Calculated properties

- fourth transition state in the aqueous oxidation of the Ge-Sn bond of GeF3-SnH3 (a cluster model of GeSn) by HO2⁻, 3 further explicit waters, etchant at 1 mol/L, multistep oxidation; at this point: Sn-O forms, Ge-Sn breaks and Ge-O breaks: ωB97M-V/SMD//B3LYP-D4 Wiberg index of the scissile Ge–Sn bond to the leaving group 0.59, IAO atomic charge at the Ge centre 1.25 e, IAO-derived partial atomic charge on the Sn being displaced 0.78 e